Ag1 Au2 In1 [F222] was studied in DFT-PBE (remark: doubtful: it includes the strain energy of another functional's geometry), where its enthalpy of mixing ΔH_mix from the I4/mmm end members Au3In and Ag3In equals -51.92 meV atom⁻¹. Ag5 Au1 In2 [C222] was studied in DFT (r2SCAN) (remark: doubtful: it includes the strain energy of another functional's geometry), where its enthalpy of mixing ΔH_mix from the I4/mmm end members Au3In and Ag3In equals -18.13 meV atom⁻¹.